formula; system; method; remark; result
Sc-doped wurtzite GaN with Sc on 37.5% of cation sites; fully relaxed, single Ga30Sc18N48 SQS, single domain; HSE; not checked against measurements; "stiffness tensor element c11 286 GPa; stiffness tensor element c12 138 GPa; stiffness tensor element c13 125 GPa; stiffness tensor element c33 224 GPa; stiffness tensor element c44 80 GPa"
Ce-doped polar orthorhombic HfO2 (Pca2₁) with Ce on 6.25% of cation sites; σ = 0, Hf30Ce2O64 SQS (one configuration), monodomain, direction 1 = longest axis, direction 3 = +P defined from the fluorite structure; DFT-LDA; not checked against measurements; "stiffness tensor element c11 414 GPa; stiffness tensor element c22 409 GPa; stiffness tensor element c33 393 GPa; stiffness tensor element c23 143 GPa; stiffness tensor element c13 136 GPa; stiffness tensor element c12 171 GPa"
polar orthorhombic (Pca21) Hf0.5Zr0.5O2 with Y on 6.25% of the cation sites, compensating vacancies on 1.56% of the O sites and uncompensated vacancies on 1.56% of the O sites; stress-free, one quasi-random Hf15Zr15Y2O62 cell, single domain, axis 1 the long one and 3 along the polarization as counted from fluorite; r²SCAN; not checked against measurements; "stiffness tensor element c11 345 GPa; stiffness tensor element c22 379 GPa; stiffness tensor element c33 373 GPa; stiffness tensor element c23 126 GPa; stiffness tensor element c13 107 GPa; stiffness tensor element c12 137 GPa"
wurtzite AlN with Sc on 33.3% of the cation sites; (0001) film at -2% biaxial strain, one quasi-random Al32Sc16N48 cell, single domain; GGA-PBEsol; not checked against measurements; "stiffness tensor element c11 311 GPa; stiffness tensor element c12 159 GPa; stiffness tensor element c13 136 GPa; stiffness tensor element c33 241 GPa; stiffness tensor element c44 82 GPa"
Ti-doped polar orthorhombic HfO2 (Pca2₁) with Ti on 12.5% of cation sites; (111)-oriented film, ε = -2% (biaxial), one Hf28Ti4O64 special quasirandom structure, monodomain, x1 along the long cell axis, x3 along P referenced to fluorite; DFT-LDA; not checked against measurements; "stiffness tensor element c11 469 GPa; stiffness tensor element c22 429 GPa; stiffness tensor element c33 398 GPa; stiffness tensor element c23 148 GPa; stiffness tensor element c13 151 GPa; stiffness tensor element c12 198 GPa"
In-doped wurtzite GaN with In on 33.3% of cation sites; (0001) monodomain film, in-plane biaxial strain +2%, a single quasi-random Ga32In16N48 configuration; r²SCAN; not checked against measurements; "stiffness tensor element c11 273 GPa; stiffness tensor element c12 98 GPa; stiffness tensor element c13 89 GPa; stiffness tensor element c33 287 GPa; stiffness tensor element c44 80 GPa"
polar orthorhombic (Pca21) Hf0.5Zr0.5O2 with Y on 6.25% of the cation sites and compensating vacancies on 1.56% of the O sites; (001) film at -2% biaxial strain, one quasi-random Hf15Zr15Y2O63 cell, single domain, axis 1 the long one and 3 along the polarization as counted from fluorite; GGA-PBEsol; not checked against measurements; "stiffness tensor element c11 419 GPa; stiffness tensor element c22 379 GPa; stiffness tensor element c33 400 GPa; stiffness tensor element c23 145 GPa; stiffness tensor element c13 140 GPa; stiffness tensor element c12 193 GPa"
La-doped wurtzite GaN with La on 16.7% of cation sites; (0001) monodomain film, in-plane biaxial strain -2%, a single quasi-random Ga40La8N48 configuration; r2SCAN+rVV10; not checked against measurements; "stiffness tensor element c11 280 GPa; stiffness tensor element c12 151 GPa; stiffness tensor element c13 114 GPa; stiffness tensor element c33 311 GPa; stiffness tensor element c44 60 GPa"
polar orthorhombic HfO2 containing Si on 3.12% of cation sites and uncompensated V_O on 3.12% of O sites; σ = 0, Hf31SiO62 SQS (one configuration), monodomain, direction 1 = longest axis, direction 3 = +P defined from the fluorite structure; DFT-LDA; not checked against measurements; "stiffness tensor element c11 404 GPa; stiffness tensor element c22 400 GPa; stiffness tensor element c33 371 GPa; stiffness tensor element c23 139 GPa; stiffness tensor element c13 130 GPa; stiffness tensor element c12 166 GPa"
vacancy-compensated Sr-doped Pca2₁ Hf0.5Zr0.5O2, Sr on 3.12% of cation sites and vacancies on 1.56% of O sites; (001)-oriented film, ε = +1% (biaxial), one Zr16Hf15SrO63 special quasirandom structure, monodomain, x1 along the long cell axis, x3 along P referenced to fluorite; r²SCAN; not checked against measurements; "stiffness tensor element c11 293 GPa; stiffness tensor element c22 366 GPa; stiffness tensor element c33 360 GPa; stiffness tensor element c23 114 GPa; stiffness tensor element c13 85 GPa; stiffness tensor element c12 102 GPa"
polar orthorhombic (Pca21) ZrO2 with Ce on 12.5% of the cation sites, with the dopants clustered on neighbouring sites; stress-free, Zr28Ce4O64 cell, single domain, axis 1 the long one and 3 along the polarization as counted from fluorite; GGA-PBEsol; not checked against measurements; "stiffness tensor element c11 337 GPa; stiffness tensor element c22 369 GPa; stiffness tensor element c33 362 GPa; stiffness tensor element c23 132 GPa; stiffness tensor element c13 118 GPa; stiffness tensor element c12 141 GPa"
polar orthorhombic ZrO2 (space group Pca2_1) with 6.25% of the cations replaced by La and 6.25% by Nb; (001)-oriented film, ε = 0% (biaxial), one Zr28La2Nb2O64 special quasirandom structure, monodomain, x1 along the long cell axis, x3 along P referenced to fluorite; GGA-PBEsol; not checked against measurements; "stiffness tensor element c11 328 GPa; stiffness tensor element c22 362 GPa; stiffness tensor element c33 346 GPa; stiffness tensor element c23 126 GPa; stiffness tensor element c13 105 GPa; stiffness tensor element c12 134 GPa"
In-doped wurtzite AlN with In on 16.7% of cation sites; fully relaxed, single Al40In8N48 SQS, single domain; r²SCAN; not checked against measurements; "stiffness tensor element c11 363 GPa; stiffness tensor element c12 132 GPa; stiffness tensor element c13 103 GPa; stiffness tensor element c33 359 GPa; stiffness tensor element c44 105 GPa"
ZrO2, polar orthorhombic Pca21 structure, O sublattice 3.12% vacant with no charge compensation; +2% biaxially strained single-domain (111) film, Zr32O62 cell, axes 1 and 3 along the long axis and the fluorite-referenced polarization, respectively; r2SCAN+rVV10; not checked against measurements; "stiffness tensor element c11 308 GPa; stiffness tensor element c22 355 GPa; stiffness tensor element c33 336 GPa; stiffness tensor element c23 107 GPa; stiffness tensor element c13 82 GPa; stiffness tensor element c12 112 GPa"
vacancy-compensated Y-doped Pca2₁ HfO2, Y on 12.5% of cation sites and vacancies on 3.12% of O sites; σ = 0, Hf28Y4O62 SQS (one configuration), monodomain, direction 1 = longest axis, direction 3 = +P defined from the fluorite structure; r2SCAN+rVV10; not checked against measurements; "stiffness tensor element c11 347 GPa; stiffness tensor element c22 387 GPa; stiffness tensor element c33 391 GPa; stiffness tensor element c23 134 GPa; stiffness tensor element c13 116 GPa; stiffness tensor element c12 150 GPa"
vacancy-compensated Sr-doped Pca2₁ Hf0.5Zr0.5O2, Sr on 3.12% of cation sites and vacancies on 1.56% of O sites; σ = 0, Zr16Hf15SrO63 SQS (one configuration), monodomain, direction 1 = longest axis, direction 3 = +P defined from the fluorite structure; DFT-LDA; not checked against measurements; "stiffness tensor element c11 395 GPa; stiffness tensor element c22 380 GPa; stiffness tensor element c33 372 GPa; stiffness tensor element c23 129 GPa; stiffness tensor element c13 130 GPa; stiffness tensor element c12 161 GPa"
Gd-doped wurtzite GaN with Gd on 33.3% of cation sites; (0001) monodomain film, in-plane biaxial strain -3%, a single quasi-random Ga32Gd16N48 configuration; r²SCAN; not checked against measurements; "stiffness tensor element c11 226 GPa; stiffness tensor element c12 124 GPa; stiffness tensor element c13 119 GPa; stiffness tensor element c33 267 GPa; stiffness tensor element c44 37 GPa"
HfO2, polar orthorhombic Pca21 structure, O sublattice 3.12% vacant with no charge compensation; 0% biaxially strained single-domain (001) film, Hf32O62 cell, axes 1 and 3 along the long axis and the fluorite-referenced polarization, respectively; r2SCAN+rVV10; not checked against measurements; "stiffness tensor element c11 405 GPa; stiffness tensor element c22 403 GPa; stiffness tensor element c33 375 GPa; stiffness tensor element c23 127 GPa; stiffness tensor element c13 117 GPa; stiffness tensor element c12 157 GPa"
vacancy-compensated Sr-doped Pca2₁ HfO2, Sr on 6.25% of cation sites and vacancies on 3.12% of O sites; σ = 0, Hf30Sr2O62 SQS (one configuration), monodomain, direction 1 = longest axis, direction 3 = +P defined from the fluorite structure; r²SCAN; not checked against measurements; "stiffness tensor element c11 346 GPa; stiffness tensor element c22 358 GPa; stiffness tensor element c33 366 GPa; stiffness tensor element c23 118 GPa; stiffness tensor element c13 105 GPa; stiffness tensor element c12 131 GPa"
wurtzite AlN with Zn on 16.7% of the cation sites and Zr on 16.7% of the cation sites; (0001) film at -2% biaxial strain, one quasi-random Al32Zn8Zr8N48 cell, single domain; GGA-PBEsol; not checked against measurements; "stiffness tensor element c11 311 GPa; stiffness tensor element c12 153 GPa; stiffness tensor element c13 126 GPa; stiffness tensor element c33 291 GPa; stiffness tensor element c44 74 GPa"
polar orthorhombic (Pca2_1) HfO2, Y on 6.25% of cation sites, Sc on 6.25% of cation sites, compensating O vacancies on 3.12% of O sites; σ = 0, Hf28Y2Sc2O62 SQS (one configuration), monodomain, direction 1 = longest axis, direction 3 = +P defined from the fluorite structure; GGA-PBEsol; not checked against measurements; "stiffness tensor element c11 360 GPa; stiffness tensor element c22 369 GPa; stiffness tensor element c33 377 GPa; stiffness tensor element c23 128 GPa; stiffness tensor element c13 119 GPa; stiffness tensor element c12 145 GPa"
Mg-doped wurtzite ZnO with Mg on 16.7% of cation sites; (0001) monodomain film, in-plane biaxial strain +2%, a single quasi-random Zn40Mg8O48 configuration; DFT-LDA; not checked against measurements; "stiffness tensor element c11 211 GPa; stiffness tensor element c12 123 GPa; stiffness tensor element c13 112 GPa; stiffness tensor element c33 177 GPa; stiffness tensor element c44 44 GPa"
magnesium- and silicon-codoped wurtzite AlN, with 8.33% and 8.33% of cation sites occupied, respectively; (0001) monodomain film, in-plane biaxial strain +1%, a single quasi-random Al40Mg4Si4N48 configuration; r2SCAN+rVV10; not checked against measurements; "stiffness tensor element c11 372 GPa; stiffness tensor element c12 122 GPa; stiffness tensor element c13 105 GPa; stiffness tensor element c33 334 GPa; stiffness tensor element c44 121 GPa"
Mg-doped wurtzite ZnO with Mg on 50% of cation sites; (0001) monodomain film, in-plane biaxial strain -1%, a single quasi-random Zn24Mg24O48 configuration; r2SCAN+rVV10; not checked against measurements; "stiffness tensor element c11 211 GPa; stiffness tensor element c12 124 GPa; stiffness tensor element c13 108 GPa; stiffness tensor element c33 207 GPa; stiffness tensor element c44 43 GPa"